First-principles data

C10H10BrClN2OS (P-1, no. 2) | r2SCAN+rVV10 | mean Bader charge on chlorine atoms -0.32 e
ScZn2Si (P4/mmm, no. 123) | DFT-r2SCAN | mean Bader charge on scandium atoms 1.43 e | mean Bader charge on zinc atoms -0.22 e | mean Bader charge on silicon atoms -0.99 e